When the removal of one surface atom as SiCl2(g) on Si(100)-(2×1), with one H on each dimer atom, after replacing 5.1 H per nm² by Cl (1.18 nm² cell) is calculated with r2SCAN+rVV10 (remark: not checked against measurements; an upper bound), the E_removal (easiest site found, any ligands from the surface) is 5.64 eV.

When the removal of one surface atom as AlBr3(g) on Br adsorbed on clean Al(110), coverage 17.8 nm⁻² (surface unit cell of 0.90 nm²) is calculated with RPBE//r2SCAN+rVV10 (remark: not checked against measurements; a rebuilt layer, which a real surface needn't reach; an upper bound), the E_removal (easiest site found, any ligands from the surface) is -3.51 eV.

When the removal of one surface atom as CuH(g) on H adsorbed on clean Cu(100), coverage 7.9 nm⁻² (surface unit cell of 1.01 nm²) is calculated with RPBE//r2SCAN+rVV10 (remark: not checked against measurements; a rebuilt layer, which a real surface needn't reach; an upper bound), the E_removal (easiest site found, any ligands from the surface) is 2.63 eV.

We ran r2SCAN+rVV10 on the removal of one surface atom as GeCl4(g) on Si0.5Ge0.5(100), with OH on each dimer's Si and H on its Ge, on alternate sides of the row, after replacing 3.3 OH per nm² by Cl (1.23 nm² cell) (remark: not checked against measurements; an upper bound; one random arrangement of the alloy) and found that its E_removal (easiest site found, any ligands from the surface) is 8.18 eV.